harmonic transition-state theory on RPBE//rev-vdW-DF2 predicts that the reaction MoCp(CO)2(NO)* → MoCp(CO)(NO)* + CO* on Mo(321) precovered with 10.8 O per nm² (A = 1.67 nm²) (remark: may be too fast, as any rise to the separated fragments isn't counted) has a decadic logarithm of the forward rate coefficient in s⁻¹ at 200 °C of 4.7, a decadic logarithm of the forward rate coefficient in s⁻¹ at 300 °C of 6.1, a decadic logarithm of the forward rate coefficient in s⁻¹ at 400 °C of 7.1 and a decadic logarithm of the reactive sticking coefficient at 300 °C in the absence of blocking by the layer of -16.0.
HSE06 predicts that Sr on the Hf site next to Ta on the Hf site in orthorhombic hafnium(IV) oxide (Pca2_1) (charge -2, spin 1/2, about C1 symmetry, nucleus: Hf with 7 O at 2.03 to 2.25 Å, 3.37 Å from the atom with the most spin) (remark: hardly checked against measurements for such a metal; the electron may be partly the host's own; the isotropic part lacks core polarization) has an isotropic hyperfine coupling constant of ¹⁷⁷Hf of 8.22 MHz and a ¹⁷⁷Hf anisotropic hyperfine parameter b (A∥ = a + 2b) of -0.29 MHz.